First-principles data

Calculations on CH3CH2CH2N(CH3)CH3 adsorbed on Al-terminated θ-CuAl2(001) with detailed balance with unit sticking on optB88-vdW//rev-vdW-DF2 (remark: the same calculation in rev-vdW-DF2 missed its lab check on binding energies) yield a log10 of the desorption rate constant in s⁻¹ (200 °C) of 6.6, a log10 of the desorption rate constant in s⁻¹ (300 °C) of 8.5 and a log10 of the desorption rate constant in s⁻¹ (400 °C) of 9.8.
Calculations on the isolated neutral Co–Tc diatomic system (lowest-energy spin-unrestricted solution found) with scalar-relativistic r²SCAN yield a net number of unpaired spins (0.6 Å apart) of 4, a net number of unpaired spins (0.7 Å apart) of 4, a net number of unpaired spins (0.8 Å apart) of 4, a net number of unpaired spins (0.9 Å apart) of 4, a net number of unpaired spins (1 Å apart) of 2 and a net number of unpaired spins (1.1 Å apart) of 2.